r2SCAN+rVV10 run on Mg₃Y₂Co₂ (Cmmm, No. 65), shear strain of +2.4% between the [100] and [010] directions finished: electronic density of states near the Fermi level (within about 0.2 eV) = 0.663 states/eV per atom
r²SCAN run on Ta₄Au (Fmmm, No. 69), +1.6% biaxial strain in (001), no Poisson relaxation finished: electronic density of states near the Fermi level (within about 0.2 eV) = 0.907 states/eV per atom, ΔE vs. the undeformed cell = 11.56 meV atom⁻¹, average of the two in-plane principal stresses (tension taken as positive) = 6.446 GPa
vdW-DF3-opt2 run on SrAsF (Cmcm, No. 63) (remark: doubtful: the k-mesh, or the interpolation on it, may be too coarse) finished: electronic density of states near the Fermi level (within about 0.2 eV) = 0.143 states/eV per atom
r²SCAN run on Cu5SnGe (P4/mmm) finished: electronic density of states near the Fermi level (within about 0.2 eV) = 0.289 states/eV per atom
rev-vdW-DF2 run on AsS (P6₃mc, No. 186) finished: electronic density of states near the Fermi level (within about 0.2 eV) = 0.814 states/eV per atom, Fermi velocity averaged over the Fermi surface = 3.736 10⁵ m/s, energy per atom referenced to the C2/c structure = 488.7 meV atom⁻¹
AM05 run on WMoRuNi (Pmm2, No. 25), -1.6% uniaxial strain parallel to [010] finished: electronic density of states near the Fermi level (within about 0.2 eV) = 0.934 states/eV per atom, Fermi velocity averaged over the Fermi surface = 3.400 10⁵ m/s, ΔE vs. the undeformed cell = 4.465 meV atom⁻¹, σ (uniaxial, tension positive) = -6.662 GPa
PBEsol+SOC run on Pd₄Co₃Sn₂ (C2/m, No. 12) finished: electronic density of states near the Fermi level (within about 0.2 eV) = 1.068 states/eV per atom, max. atomic spin moment ms = 1.589 μ_B, magnitude of the largest atomic orbital magnetic moment = 0.156 μ_B
r2SCAN+D3(BJ) run on VSb2S6 (R3) finished: electronic density of states near the Fermi level (within about 0.2 eV) = 0.379 states/eV per atom
DFT-LDA run on ZrNi₇ (P6̄m2, No. 187) finished: electronic density of states near the Fermi level (within about 0.2 eV) = 1.601 states/eV per atom, spin polarization near the Fermi level = -36.55 %, max. atomic spin moment ms = 0.260 μ_B
HSE run on Sc₄GaC₂Pb (P6̄m2, No. 187) finished: electronic density of states near the Fermi level (within about 0.2 eV) = 0.150 states/eV per atom, arithmetic mean of the Voigt and Reuss shear moduli = 67.67 GPa, E_Hill = 164.4 GPa, elastic stiffness coefficient c11 = 202.1 GPa, elastic stiffness coefficient c12 = 66.05 GPa, elastic stiffness coefficient c13 = 29.51 GPa
HSEsol run on Mn₈Ge (I4/mmm, No. 139) finished: electronic density of states near the Fermi level (within about 0.2 eV) = 0.514 states/eV per atom
r²SCAN run on Al₅SiTe₄ (I4/m, No. 87) finished: electronic density of states near the Fermi level (within about 0.2 eV) = 0.264 states/eV per atom
GGA-PBEsol run on In₂AsB₂P₅ (I4̄m2, No. 119) finished: electronic density of states near the Fermi level (within about 0.2 eV) = 0.414 states/eV per atom
DFT-LDA run on MnCo₄Ni₄ (I4/mmm, No. 139) finished: electronic density of states near the Fermi level (within about 0.2 eV) = 1.515 states/eV per atom, spin polarization near the Fermi level = -28.03 %, max. atomic spin moment ms = 2.515 μ_B
TASK run on Pd₄Cu₃Sn₂ (C2/m, No. 12) finished: electronic density of states near the Fermi level (within about 0.2 eV) = 0.248 states/eV per atom
r²SCAN run on BaCuSn₃ (I4mm, No. 107), at the lattice parameters of BaPdSn₃ finished: electronic density of states near the Fermi level (within about 0.2 eV) = 0.237 states/eV per atom